{"compound": "PbAtI", "space_group": "Cm", "method": "r²SCAN", "me* [m_0]": 0.28}
{"compound": "Al2Ge2O7", "space_group": "Fd-3m", "method": "GGA-PBEsol", "me* [m_0]": 0.27}
{"compound": "ZrHf2S4Se2", "space_group": "Cm", "system": "two-dimensional crystal, 2L", "method": "LDA", "remark": "doubtful", "me* [m_0]": 0.39}
{"compound": "Cd3HgGe2Te8", "space_group": "C2", "method": "HSE", "me* [m_0]": 0.16}
{"compound": "Pb4O2SBr2", "space_group": "C2/m", "system": "two-dimensional crystal, 2L", "method": "r²SCAN+rVV10", "me* [m_0]": 0.29}
{"compound": "Ga2In3As2Sb3", "space_group": "I-4m2", "method": "HISS", "me* [m_0]": 0.03}
{"compound": "Tl3Cs2I4Br", "space_group": "C2/m", "method": "GGA-PBEsol", "me* [m_0]": 0.95}
{"compound": "SrAg2SeTe", "space_group": "P3m1", "method": "r²SCAN", "me* [m_0]": 0.14}